DFT results

| Compound | Symmetry | System | Functional | Result |
|---|---|---|---|---|
| monoclinic CuAlAs2P2 | C2 | -1.5% equibiaxial strain in (001) | PET-MAD-S 1.6 (machine-learned potential) | ΔE vs. the undeformed cell 4.189 meV per atom; mean in-plane stress (negative in compression) -2.392 GPa |
| D023 ZrAl3 | I4/mmm | - | PW91 | density of electronic states g(E) within roughly 0.2 eV on either side of the Fermi level 0.267 states/eV per atom |